TlLuBeS$_3$ (Cmcm)
functional: r2SCAN
average Bader volume of Tl: 30.6 Å^3
average Bader volume of Lu: 13.4 Å^3
average Bader volume of Be: 2.2 Å^3
average Bader volume of S: 30.6 Å^3

Cu$_2$AuPS$_4$ (I-42m)
functional: r2SCAN
average Bader volume of Cu: 13.3 Å^3
average Bader volume of Au: 23.3 Å^3
average Bader volume of P: 11.5 Å^3
average Bader volume of S: 21.2 Å^3

PbAuF$_5$ (C2/c)
functional: r2SCAN+rVV10
average Bader volume of Pb: 22.2 Å^3
average Bader volume of Au: 16.4 Å^3
average Bader volume of F: 15.2 Å^3

InTiMoO$_6$ (P4$_2$nm)
functional: r2SCAN+U
average Bader volume of In: 11.3 Å^3
average Bader volume of Ti: 6.9 Å^3
average Bader volume of Mo: 9.4 Å^3
average Bader volume of O: 12.6 Å^3

Li$_2$Ga$_7$ (Cm)
functional: r2SCAN
average Bader volume of Li: 4.0 Å^3
average Bader volume of Ga: 23.1 Å^3

BaZrO$_3$ (R-3)
functional: r2SCAN
average Bader volume of Ba: 23.9 Å^3
average Bader volume of Zr: 10.5 Å^3
average Bader volume of O: 15.8 Å^3

V$_2$MoTe$_6$ (C2/m)
functional: r2SCAN+rVV10
average Bader volume of V: 11.1 Å^3
average Bader volume of Mo: 16.3 Å^3
average Bader volume of Te: 32.4 Å^3

CaPd5Si3 (Pnma)
functional: r2SCAN
average Bader volume of Ca: 12.8 Å^3
average Bader volume of Pd: 17.8 Å^3
average Bader volume of Si: 13.4 Å^3